First-principles data

| Compound | Symmetry | Case | Theory | Mean atomic volume [Å³/atom] |
|---|---|---|---|---|
| MgCd2ZnO4 (magnesium cadmium zinc oxide) | Pm, #6 | +1% [001] uniaxial strain | MACE-MPA-0 (machine-learned potential) | 14.4 |